formula  system  method  remark  energy relative to the polar form [meV per 8-atom cell]
monolayer NbOBr₂ in the NbOI₂ structure  at +1% biaxial strain, in a form with no polar shift, on the polar form's lattice  DFT (LDA)  not checked against measurements  9.94
monolayer NbOCl₂ in the NbOI₂ structure  in a form with no polar shift, on the polar form's lattice  HSE06 on r2SCAN+rVV10 geometries  not checked against measurements  76.54